CdHg2Zn2Te5 [R3m] by PBEsol → modulus of rigidity (Hill average) 16.67 GPa, aggregate Young's modulus Y (VRH) 44.42 GPa, elastic constant C11 68.71 GPa, elastic constant C12 32.01 GPa, elastic constant C13 29.33 GPa, elastic constant C33 78.42 GPa